crystal, symmetry, method, density [g cm⁻³], mean nearest-neighbour (NN) spacing [angstrom], unit-cell parameter a [angstrom], unit cell dimension c [angstrom], mean bond length between the Nb site and its 6 nearest neighbours [angstrom]
strontium calcium niobium oxide SrCaNb₂O₆, P4/mmm, DFT-r2SCAN, 5.247, 2.168, 4.020, 8.018, 2.008